Simulation summary

Pd4AuTe8 [R-3m] / r²SCAN+rVV10 / interband ε2 (3 eV) 7.8 / interband ε2 (5 eV) 4.3
Ni₈BP₂ [C2/m] / r²SCAN / interband ε2 (0.5 eV) 37 / interband ε2 (0.75 eV) 33 / interband ε2 (1 eV) 37 / interband ε2 (1.25 eV) 32 / interband ε2 (1.5 eV) 28 / interband ε2 (2 eV) 18
CuPdO2 [Pmmm] / r²SCAN+U / interband ε2 (3 eV) 3.0 / interband ε2 (5 eV) 7.7
Ga₈Ni₄Ca [I4/mmm] / r²SCAN / interband ε2 (0.5 eV) 64 / interband ε2 (0.75 eV) 54 / interband ε2 (1 eV) 46 / interband ε2 (1.25 eV) 32 / interband ε2 (1.5 eV) 23 / interband ε2 (2 eV) 16
Nb₄TaSi₃ [I4/mcm] / r²SCAN / interband ε2 (3 eV) 18 / interband ε2 (5 eV) 12
TiZr₃ [Pmmn] / r²SCAN / interband ε2 (0.5 eV) 56 / interband ε2 (0.75 eV) 63 / interband ε2 (1 eV) 51 / interband ε2 (1.25 eV) 43 / interband ε2 (1.5 eV) 33 / interband ε2 (2 eV) 31
Y3Ni2Rh7 [R-3m] / r²SCAN / interband ε2 (0.5 eV) 92 / interband ε2 (0.75 eV) 79 / interband ε2 (1 eV) 64 / interband ε2 (1.25 eV) 52 / interband ε2 (1.5 eV) 41 / interband ε2 (2 eV) 27
CuPt₃La₂As₄ [P4̄m2] / r²SCAN / interband ε2 (3 eV) 13 / interband ε2 (5 eV) 8.5